## a-InGaZnO4 model prepared by cooling at 270 K/ps, In atom (bonded to 5 O; 3.98 Å from the defect) at an O vacancy holding one H (charge +1; as H on metal; the missing O was bonded to 2 In and 1 Zn; nearest metals Zn at 1.9 Å, In at 2.1 Å, In at 2.3 Å, Ga at 3.2 Å and Ga at 3.3 Å)
r2SCAN results
remark: not checked against measurements; a learned potential made the glass; without the cell's charged background, about 0.2 eV higher per unit of positive charge; with the core hole its sign may differ
initial-state In 1s binding energy relative to the average for indium in the defect-free film: -0.10 eV
initial-state indium 1s core-electron binding energy minus that of the same atom without the defect: 0.00 eV